Crystal, Method, Remark, "log10(k∞,max/s⁻¹) at 200 °C", "log10(k∞,max/s⁻¹) at 300 °C", "log10(k∞,max/s⁻¹) at 400 °C"
gas-phase reaction InH2(CF3) → InH(CF3) + H, a collision-limit estimate on PBE0-D3(BJ), not checked against measurements, -14.9, -9.4, -5.6
gas-phase reaction AsH2(OtBu) → AsH2 + OtBu, a collision-limit estimate on ωB97M(2)//PBE0-D3(BJ), not checked against measurements, -12.6, -7.1, -3.3
gas-phase reaction Si(CH2Ph)F3 → SiF3 + CH2Ph, a collision-limit estimate on ωB97M-V//PBE0-D3(BJ), not checked against measurements, -21.8, -14.6, -9.5
the gas-phase reaction TiCl2(OH)2 → TiCl(OH)2 + Cl, a collision-limit estimate on CCSD(T)//PBE0-D3(BJ), not checked against measurements, -25.9, -18.4, -13.1
gas-phase reaction PCl2(NH2) → PCl2 + NH2, a collision-limit estimate on CCSD(T)//PBE0-D3(BJ), not checked against measurements, -18.7, -12.3, -7.9
gas-phase reaction Cu(EtCp)2 → Cu(EtCp) + EtCp, a collision-limit estimate on ωB97M-V//PBE0-D3(BJ), not checked against measurements; the functionals disagree widely, -1.0, 2.7, 5.4
gas-phase reaction SiI(OMe)3 → SiI(OMe)2 + OMe, a collision-limit estimate on r2SCAN-D4//PBE0-D3(BJ), not checked against measurements, -30.8, -22.0, -15.8
gas-phase reaction PtBr3 → PtBr2 + Br, a collision-limit estimate on r2SCAN-D4//PBE0-D3(BJ), not checked against measurements; spin-orbit coupling is treated only roughly, -3.4, -0.2, 2.1
gas-phase reaction SbCl3(NH3) → SbCl3 + NH3, a collision-limit estimate on PBE0-D3(BJ), not checked against measurements, 11.8, 12.6, 13.1
gas-phase reaction SiH2(PMe3) → SiH2 + PMe3, a collision-limit estimate on PBE0-D3(BJ), not checked against measurements, -3.5, 0.1, 2.6
gas-phase reaction SiMe3Cl → SiMe3 + Cl, a collision-limit estimate on PBE0-D3(BJ), not checked against measurements, -35.9, -26.7, -20.2
the gas-phase reaction InMe3(NHMe2) → InMe3 + HNMe2, a collision-limit estimate on r2SCAN-D4//PBE0-D3(BJ), not checked against measurements, 9.8, 11.2, 12.2
the gas-phase reaction [ZnMeF]2 → 2 ZnMeF, a collision-limit estimate on ωB97M(2)//PBE0-D3(BJ), not checked against measurements, 3.8, 6.0, 7.5
gas-phase reaction WOF4 → WF4 + O, a collision-limit estimate on PBE0-D3(BJ), not checked against measurements, -58.0, -44.8, -35.5
gas-phase reaction GeCl3(OtBu) → GeCl3 + OtBu, a collision-limit estimate on ωB97M(2)//PBE0-D3(BJ), not checked against measurements, -21.4, -14.2, -9.2
the gas-phase reaction MoOCl3 → MoCl3 + O, a collision-limit estimate on r2SCAN-D4//PBE0-D3(BJ), not checked against measurements, -50.8, -39.1, -30.8